Computed values

formula; case; theory; remark; vertical level above valence band of monoclinic ZrO2 (charge -2 to -1) [eV]; relaxation energy after the vertical transition (charge -2 to -1) [eV]; mass-weighted displacement ΔQ between the charge states (-1/-2) [amu^½ Å]
an O vacancy near the interface of monoclinic ZrO2(001) on amorphous SiO2; 0.6 Å into the amorphous SiO2 from interface 1, at a site bonded to 1 Si + 1 Zr; DFT-HSE06; "one site in one model; one charge is only metastable; this method missed its lab check; includes rebonding"; 4.60; 1.02; 3.7